Calculated properties

| Crystal | Case | Theory | Remark | Result |
|---|---|---|---|---|
| parallel bilayer of ZrS2 on H-MoTe2 in AbA CaB stacking | stacking notation starts at the bottom, capitals mark anions, common in-plane lattice imposed on the layers | DFT (LDA) | not checked against measurements; rough, as the gap is nearly or fully closed | total energy minus that of the AbA BcA-stacked structure 52.24 meV per unit cell; vertical separation between the closest atomic planes of neighboring layers 3.167 Å; ΔV (top vacuum − bottom vacuum) -403.4 mV; interlayer shear frequency ωS in the rigid-layer model 8.7 cm-1; ω_LBM (rigid layers) 32.8 cm-1 |
| parallel bilayer of SnS2 on H-MoTe2 in AbA CaB stacking | stacking notation starts at the bottom, capitals mark anions, common in-plane lattice imposed on the layers | rev-vdW-DF2 | not checked against measurements; rough, as the gap is nearly or fully closed; sensitive to the choice of valence shells | total energy minus that of the AbA BcA-stacked structure 33.21 meV per unit cell; vertical separation between the closest atomic planes of neighboring layers 3.261 Å |
| parallel bilayer of PtS2 on H-MoTe2 in AbA CaB stacking | stacking notation starts at the bottom, capitals mark anions, common in-plane lattice imposed on the layers | r2SCAN+rVV10 | not checked against measurements | total energy minus that of the AbA BcA-stacked structure 16.93 meV per unit cell; vertical separation between the closest atomic planes of neighboring layers 3.272 Å; ΔV (top vacuum − bottom vacuum) -207.2 mV; interlayer shear frequency ωS in the rigid-layer model 15.0 cm-1; ω_LBM (rigid layers) 26.2 cm-1; bottom-to-top interlayer electron transfer Δn 6.43 ×10¹² cm⁻² |
| a parallel bilayer of MgCl2 on H-MoTe2 midway between AbA BcA and AbA CaB stacking | sites lettered from the bottom, anions in capitals, strained to a common lattice | r2SCAN+rVV10 | not checked against measurements | total energy minus that of the AbA BcA-stacked structure 12.91 meV per unit cell; vertical separation between the closest atomic planes of neighboring layers 3.578 Å; ΔV (top vacuum − bottom vacuum) 144.7 mV |
| parallel bilayer of CdI2-type ZnCl2 on H-MoTe2 with its upper layer shifted 5/12 of the cell's long diagonal from AbA AbC stacking | sites lettered from the bottom, anions in capitals, strained to a common lattice, AbA BcA is at 1/3 | r2SCAN+rVV10 | not checked against measurements | total energy minus that of the AbA BcA-stacked structure 7.06 meV per unit cell; vertical separation between the closest atomic planes of neighboring layers 3.481 Å; ΔV (top vacuum − bottom vacuum) 124.1 mV |